Computed values

crystal & symmetry & case & functional & remark & result & experiment \\
\hline
ordered AlP$_{0.5}$As$_{0.5}$(11$\bar{2}$0) & R3m & film thickness 5.9 Å & DFT-LDA & - & calculated minimum vertical band gap 0.272 eV & - \\
hexagonal InGaO$_3$(10$\bar{1}$0) & - & film thickness 5.8 Å & DFT (PBEsol) & - & valence band maximum below the vacuum level 6.39 eV & - \\
h-ScN & P6$_3$/mmc & C at the N position, 1 of 16 replaced & DFT (r2SCAN) & - & calculated widest band gap in the vicinity of the Fermi level 0.630 eV; calculated E$_{LUMO}$ − E$_{HOMO}$ 0.000 eV & undoped ScN (Fm-3m): band gap = 0.9 eV \\
tin oxide SnO$_2$ & P3$_1$21 & (0001) slab, film thickness 10.4 Å & PBE+D3(BJ) & - & surface formation energy 0.96 J/m² & - \\
BiSb$_3$Se$_2$Te$_4$ & Cm & two-dimensional (2D) nanosheet, N = 2 layers & PBE+D3(BJ) & - & cleaving energy 0.43 J/m² & - \\
Zn$_2$SiO$_4$ & I$\bar{4}$2d & Sb at the Si position, 1 of 4 replaced & PET-OMat-S (machine-learned potential) & - & substitution energy E$_{sub}$ 5.82 eV & - \\
ordered Ge$_{0.75}$Sn$_{0.25}$ & Cm & - & GFN1-xTB (tight binding) & - & V/N 26.1 Å3/atom & - \\
HfSn2S5Se & P3m1 & Sb substituting for Se, 1 in 4 & r2SCAN+rVV10 & doubtful & net μ$_{spin}$ per cell 0.272 μ_B; maximum local spin moment 0.060 μ_B & - \\
Sn$_3$Si$_2$CGe$_4$ & Imm2 & - & DFT (PBE) & doubtful: it includes the strain energy of another functional's geometry & enthalpy of mixing ΔH$_{mix}$ from the Imm2 end members Si$_5$CGe$_4$ and Sn$_5$CGe$_4$ -27.27 meV/atom & - \\
ordered In$_{0.5}$Ga$_{0.5}$P$_{0.5}$As$_{0.5}$ & R3m & - & DFT (PBE) & - & a-axis length 4.143 angstrom; unit cell dimension c 20.30 angstrom & - \\
Mn-Rh compound MnRh & - & film, in (110) orientation,, film thickness ~8 Å & DFT (PBEsol) & - & DOS near E$_F$ (about ±0.2 eV) 1.057 states/eV per atom; spin polarization around the Fermi energy 38.54 %; maximum local spin moment 3.705 μ_B & - \\
tetragonal GeAs & - & - & vdW-DF-cx & - & DOS near E$_F$ (about ±0.4 eV) 0.302 states/eV per atom & - \\
rock-salt ScS & Fm-3m & neutral Sc vacancy, 32-atom cell, S-rich & MACE-MPA-0 (machine-learned potential) & - & formation energy -2.67 eV & - \\
W$_2$MoS$_4$Se$_2$ & Cm & two-dimensional (2D) nanosheet, N = 2 layers & rVV10 & - & calculated bandgap energy 1.11 eV & - \\
dhcp Pd & P63/mmc & (0001) surface, 11.3 Å film & r2SCAN+rVV10 & - & vacuum work function 5.34 eV & Pd (Fm-3m): work function = 5.12 eV (given as minus the chemical potential of the bulk metal) \\
Sb6SSe2Te6 & Cm & - & r2SCAN+D3(BJ) & - & hole effective mass (harmonic mean over directions) 0.088 m_e & - \\